Computed values

HSE06 predicts that an N vacancy plus H close to the interface between Si₃N₄ and a polar face of Al₀.₂₅Ga₀.₇₅N (in Al₀.₂₅Ga₀.₇₅N, 1.4 Å from the metal-polar Al₀.₂₅Ga₀.₇₅N(0001)/Si₃N₄ interface (no. 1)) (remark: one site in one model; the passivant doesn't stay bonded at the defect; its depth differs with its charge; this method missed its lab check) has a (+4/+2) charge transition level above the VBM of Al₀.₂₅Ga₀.₇₅N of 0.32 eV, a (+2/+1) charge transition level above the VBM of Al₀.₂₅Ga₀.₇₅N of 2.80 eV and a (+1/0) charge transition level above the VBM of Al₀.₂₅Ga₀.₇₅N of 2.80 eV.
HSE06 predicts that interstitial H in the near-interface region of the Al₂O₃/Al₀.₂₅Ga₀.₇₅N(0001) system (depth 4.8 Å in amorphous Al₂O₃ from interface 1 (Ga-polar (0001) Al₀.₂₅Ga₀.₇₅N/a-Al₂O₃), q = +1: bonded to 1 O, q = -1: bonded to 1 Al) (remark: one site in one model; one charge is only metastable; the H stays a proton, with its electrons on the stack's own atoms; this method missed its lab check) has a (+1/0) charge transition level above the VBM of Al₀.₂₅Ga₀.₇₅N of 4.66 eV, a (+1/0) charge transition level below the CBM of Al₀.₂₅Ga₀.₇₅N of -0.95 eV, a Fermi level above the amorphous Al₂O₃ VBM at which charge states +1 and 0 have equal formation energy of 5.27 eV and a (+1/0) charge transition level below the CBM of amorphous Al₂O₃ of 0.17 eV.
r2SCAN gives V_Ga near the interface of SiO₂ on the polar faces of Al₀.₂₅Ga₀.₇₅N (distance into Al₀.₂₅Ga₀.₇₅N from interface 1 of 5.8 Å, interface 1 being the metal-polar (0001) face of Al₀.₂₅Ga₀.₇₅N against SiO₂, neighbours 4 N) (remark: one site in one model; one charge is only metastable; the defect moves or rebonds away from this site; a broken-symmetry spin state; the same calculation in HSE06 missed its lab check) a (+2/+1) charge transition level above the VBM of Al₀.₂₅Ga₀.₇₅N of -0.22 eV.